Na3Li3CrBr8 in C2/m by hybrid DFT (HSE06) => maximum magnitude of the atomic-sphere moment μ(Cr) 3.60 Bohr magnetons